Q: What does r2SCAN on r2SCAN+rVV10 geometries give for intact adsorbed RuCpEt(CO)2 on Mo(110)-(2×1)-O (θ = 1/2, 3-fold hollow sites) (θ = 0.89 nm⁻²)?
A: The work function of the adsorbate-covered surface is 4.13 eV.

Task: estimate the r2SCAN on r2SCAN+rVV10 geometries result for intact adsorbed hexafluoroacetylacetone (enol) on bare Ir(111) (coverage 0.98 per nm²).
Answer: work function of the adsorbate-covered surface 5.69 eV

Task: estimate the r2SCAN on r2SCAN+rVV10 geometries result for reacted Si2Cl6 (split into Cl3Si2 (on Ru) and 3 × Cl (on Al and Ru)) on bare RuAl(110) surface (θ = 1.00 nm⁻²) (remark: other products may be lower).
Answer: work function of the adsorbate-covered surface 5.10 eV

Q: What does r2SCAN on r2SCAN+rVV10 geometries give for reacted Br2 (split into 2 × Br (on Rh)) on bare Rh(111) (coverage 1.01 per nm²) (remark: other products may be lower)?
A: The work function of the adsorbate-covered surface is 4.94 eV.